Computed values

PBEsol+DMFT predicts that Mn8Ta3Hf (space group P3m1) has a largest screened d-shell local moment in the paramagnetic phase of 1.022 μB and a largest instantaneous d-shell magnetic moment of 2.302 μB. HISS gives Mo3VTa8 (space group I4mm) a density of states within about 0.4 eV of the Fermi energy of 0.801 states/eV per atom and an E_mix (ref. Ta2Mo and Ta2V, both P4/mmm) of 2.101 meV/atom. r2SCAN meta-GGA gives the point defect V_Au^{0} in AuRhMg2 (space group Fm-3m) (32-atom cell) a mean outward NN displacement Δr around the defect of -0.103 Å and a largest displacement of a host atom of 0.103 Å. GGA-PBEsol gives Ba2SeTe(010) surface (space group Pmmn) (6.8 Å film) a computed band gap Eg of 1.7 eV. GGA-PBEsol gives FeTaSi(100) surface (space group Pnma) (12.2 Å film) a surface energy σ of 3.4 J m-2. rev-vdW-DF2 predicts that the point defect Te_As (next to 1 Al and 3 Ga) in Al2Ga2AsSb3 (space group Pm) (1 in 4) has a computed widest gap in the density of states around EF of 0.308 eV and a computed HOMO-LUMO gap of 0.000 eV. r2SCAN+SOC predicts that the (001) surface of Ti2NbIn (space group Cmcm) (4.7 Å film) (remark: doubtful: it includes the strain energy of another functional's geometry) has a surface energy σ of 1.8 J m-2. r2SCAN meta-GGA predicts that Ta substituting for Zr (site 2 of 3) in Zr5Ti2N7 (space group I4/mmm) (4% Ta) has a density of states within about 0.4 eV of the Fermi energy of 0.390 states/eV per atom.